Simulation summary

At the r2SCAN+rVV10 level, the neutral point defect Va_{Pd} (10-fold site) in ZnPd7As2Te2 in I4/mmm (24-atom cell, from the pure elements) shows a formation energy of 1.7 eV.